hafnium oxide (HfO2) (Pbca), +0.8% biaxial strain parallel to (001)
functional: SevenNet-0 (machine-learned potential)
strain energy E_s: 1.816 meV per atom
mean biaxial stress (tension positive): 3.115 GPa

zinc silicon nitride (ZnSiN2) (R3m), -1.5% biaxial strain parallel to (10-10)
functional: PBEsol
strain energy E_s: 5.840 meV per atom
mean biaxial stress (tension positive): -5.622 GPa

HfSSe (P3m1), (0001) in-plane biaxial strain of +1%, no out-of-plane cell relaxation
functional: PBE+D3(BJ)
strain energy E_s: 2.078 meV per atom
mean biaxial stress (tension positive): 1.522 GPa

Ge3Si5 (Cm), +2% uniaxial strain along [100]
functional: Tersoff (force field)
strain energy E_s: 4.174 meV per atom
uniaxial stress (+ tensile, − compressive): 3.160 GPa